the Cl⁻ + OsOCl⁺ ion-pair channel of gas-phase OsOCl₂ under electron impact was studied in r²SCAN-D4//ωB97X-D3(BJ) (remark: not checked against measurements; a ground state's spin is unsure), where its thermodynamic threshold (T = 0 K) equals 9.42 eV.
Within r²SCAN + transition-state theory with r²SCAN vibrations, the calcium monovacancy on the mixed calcium–silicon termination of CrB-type CaSi(001) (ideal bulk-truncated surface) (remark: this method missed its lab check on pure metals' adatoms; its lowest form is Si vacancy plus Si on Ca's site; may not be converged with the cell's size; this ideal face wouldn't be stable in equilibrium; uses lower magnetic states in which it wasn't relaxed) is found to have a log10 of the surface diffusion coefficient for mass transport times layer thickness, δD_s in cm³/s, at 100 °C along [100] for the stoichiometric crystal of -46.5, a log10 of the surface diffusion coefficient for mass transport times layer thickness, δD_s in cm³/s, at 300 °C along [100] for the stoichiometric crystal of -33.5 and a log10 of the surface diffusion coefficient for mass transport times layer thickness, δD_s in cm³/s, at 400 °C along [100] for the stoichiometric crystal of -29.9.
Within rev-vdW-DF2, CCCH₂CH(O)O* → CCCHCH(O)O* + H* on W(110) (remark: this method missed its lab check) is found to have a transition-state energy relative to the adsorbed reactant of 0.99 eV.
PF₂ adsorbed on Si-terminated MnP-type RhSi(011) (axes b < a < c) was studied in rev-vdW-DF2 (remark: this method missed its lab check), where its energy of formation from HF(g), PH₃(g) and H₂(g) equals -1.83 eV.
regular network O atom close to the interface of amorphous HfO₂ on amorphous InGaZn₄O₇ (0.1 Å into the amorphous InGaZn4O7 from interface 2, total charge +1, reaction: O-H → H on another O, sought towards the channel's middle) was studied in r²SCAN + harmonic transition-state theory (remark: one path at one site in one model; only H's modes are counted, with one too many at the saddle; no tunnelling; not checked against measurements), where its k_H/k_D for the forward reaction at 125 °C equals 1.9, its k_H/k_D for the forward reaction at 400 °C equals 1.4, its reverse H/D kinetic isotope effect at 125 °C equals 2.5 and its reverse H/D kinetic isotope effect at 400 °C equals 1.7.
interstitial H near the Ge(001)/GeO₂ interface (d = 6.3 Å into Ge from interface 1, 2-fold Ge coordination for q = +1, 1-fold for q = -1) was studied in TASK (remark: one site in one model; its depth differs with its charge; the same calculation in HSE06 missed its lab check), where its E_t − E_v (+1/-1), Ge equals 0.28 eV.
Within ωB97M-V//ωB97X-D3(BJ), the gas-phase EI fragmentation pathway Zn(GeH₃)Cl + e⁻ → Zn(GeH₃) + Cl⁺ + 2e⁻ (remark: not checked against measurements) is found to have a thermodynamic threshold (T = 0 K) of 17.53 eV.
Si₀.₅Ge₀.₅(100)(2×1) with one H per dimer atom, after H-to-F exchange of 3.3 H/nm² (surface area of 1.23 nm² per cell) was studied in HSE06//r²SCAN+rVV10 (remark: one random arrangement of the alloy; r2SCAN+rVV10 missed its lab check on level shifts), where its energy of the highest occupied electronic state in the slab's upper half, with the vacuum level at zero equals -5.97 eV and its conduction band edge of the slab's upper half on the absolute (vacuum) scale equals -4.25 eV.
Within r2SCAN meta-GGA, an O atom (bonded to 4 Zn; 2.83 Å from the defect) at interstitial H (charge -1; as H on metal; nearest metals Zn at 1.7 Å, Zn at 1.7 Å, Zn at 2.6 Å, Zn at 2.8 Å and Zn at 3.3 Å) in amorphous InGaZnO₄ (a-InGaZnO₄) (remark: not checked against measurements; a learned potential made the glass; usually not the lowest form at this charge; includes a lasting rearrangement of the glass; without the cell's charged background, about 0.2 eV higher per unit of positive charge; with the core hole its sign may differ) is found to have an initial-state O 1s binding energy relative to the average for oxygen in the defect-free film of 0.33 eV and an initial-state O 1s core-level binding energy shift relative to the same atom in the defect-free structure of 0.14 eV.
Within r²SCAN+rVV10 on rescaled rev-vdW-DF2 geometries, the CsCl-type RuSi(110) slab with one F-for-Ru substitution 4.2 Å below its Ru/Si-terminated surface (structural relaxation displaces fluorine from the site) (remark: the same calculation in rev-vdW-DF2 missed its lab check on pure metals) is found to have a reaction energy for substituting F for Ru, consuming HF(g) and yielding ½ H₂(g) and Ru(s) of 4.40 eV.
Within CCSD(T)//ωB97X-D3(BJ), Cl atom loss from gaseous InCl₂(PH₃) to form InCl(PH₃) (remark: not checked against measurements) is found to have a bond dissociation energy (BDE) at 0 K of 2.03 eV.
the gas-phase ion-pair formation e⁻ + SeH(NMe2) → Se(NMe2)⁺ + H⁻ + e⁻ was studied in PBE0-D3(BJ)//ωB97X-D3(BJ) (remark: not checked against measurements), where its thermodynamic threshold (T = 0 K) equals 9.83 eV.